DFT results

Within r2SCAN+rVV10 with HSE06 band edges, a rhombohedral AlF3 (0001)/rhombohedral MoS2 (0001) stack is found to have a valence band offset (AlF3 relative to MoS2) of -8.76 eV and a conduction band offset (AlF3 relative to MoS2) of 0.575 eV.
Within r2SCAN+rVV10 with HSE06 band edges, P63mc BeO(10-10) on Fm-3m BaS(100), fit 2 is found to have a valence band offset (BeO relative to BaS) of -2.34 eV and a conduction band offset (BeO relative to BaS) of 4.19 eV.
Sc4C2S in R-3m was studied in DFT-r2SCAN (remark: the magnetic order is undecided), where its max. atomic moment equals 0.04 Bohr magnetons, its μ0M equals 0.04 T and its magnitude of the spin polarisation P at the Fermi energy equals 40 %.
BiOI monolayer contacted by Cu (111) was studied in r2SCAN+rVV10, where its unrelaxed work of separation W_sep equals 0.479 J/m², its out-of-plane spacing between the 2D layer and the electrode equals 2.83 angstrom, its work function Φ of the contact equals 5.04 eV and its shift of the vacuum level caused by the 2D overlayer equals -0.786 eV.